First-principles data

| formula | symmetry | case | theory | result |
|---|---|---|---|---|
| ordered Ga0.25Al0.75P | P-43m | Pt_i, alloy with an ordered atomic arrangement | r2SCAN meta-GGA | QTAIM charge of the Pt atom with the defect in the +2 charge state -1.03 e; QTAIM charge of the Pt atom with the defect in the +1 charge state -0.77 e; QTAIM charge of the Pt atom with the defect in the 0 charge state -0.99 e |
| ordered ZnSe0.25S0.75 | P-43m | Pt_Zn, alloy with an ordered atomic arrangement | r2SCAN meta-GGA | QTAIM charge of the Pt atom with the defect in the 0 charge state 0.25 e; QTAIM charge of the Pt atom with the defect in the -1 charge state 0.01 e; QTAIM charge of the Pt atom with the defect in the -2 charge state -0.24 e |